[DFT-r2SCAN] neodymium platinum silicide (Nd₂Pt₈Si) (Amm2), (151) surface: surface energy σ = 1.59 J m⁻²
[DFT-r2SCAN] platinum tin sulfide (PtSnS) (P2₁3), (100) surface: surface energy σ = 0.93 J m⁻²
[DFT-r2SCAN] magnesium cadmium zinc sulfide (Mg₂CdZnS₄) (I4̄2m), (110) surface: surface energy σ = 0.59 J m⁻²
[DFT-r2SCAN] ErBO₃(010) surface (C2/c): surface energy σ = 0.96 J m⁻²
[DFT-r2SCAN] RbCO₂N₄(111) surface (P1̄): surface energy σ = 0.12 J m⁻²
[DFT-r2SCAN] Nb-Al-Sn compound Nb₆AlSn (Pm3̄), (211) surface: surface energy σ = 2.03 J m⁻²
[r2SCAN+rVV10] wurtzite CdS (P63mc), (10-10) surface: surface energy σ = 0.54 J m⁻²
[DFT-r2SCAN] Na-Ag-Tl compound Na₅Ag₂Tl₅ (R3̄m), (101̄7) surface: surface energy σ = 0.39 J m⁻²
[DFT-r2SCAN] niobium iron boride (Nb₂FeB₂) (P4/mbm), (110) surface: surface energy σ = 3.35 J m⁻²
[DFT-r2SCAN] Ti-V-Mn compound Ti₄V₃Mn₅ (Amm2), (111) surface: surface energy σ = 2.42 J m⁻²
[r2SCAN+rVV10] Cs2HgAsI6 (Fm-3m), (211) surface (remark: perhaps lowered by a distortion): surface energy σ = 0.19 J m⁻²
[DFT-r2SCAN] Ag-Cd compound AgCd (Pm3̄m), (210) surface: surface energy σ = 0.93 J m⁻²
[DFT-r2SCAN] Lu₅SbTe₅(101) surface (C2/m): surface energy σ = 0.47 J m⁻²
[DFT-r2SCAN] yttrium uranium oxide (Y₉U₅O₂₈) (P1̄), (201) surface: surface energy σ = 0.89 J m⁻²
[r2SCAN+rVV10] indium selenide (In₆Se₇) (P2₁/m), (102̄) surface: surface energy σ = 0.41 J m⁻²
[DFT-r2SCAN] V-Mn-Ga compound V₂Mn₃Ga (P3̄m1), (0001) surface: surface energy σ = 2.07 J m⁻²